Computed values

Q: What does B2GP-PLYP-D3(BJ)//ωB97X-D3(BJ) give for gaseous SiF3(OMe) (name: trifluoro(methoxy)silane) (remark: not checked against measurements; the ion is at best metastable)?
A: The adiabatic electron affinity is -0.82 eV and the anion VDE is 1.68 eV.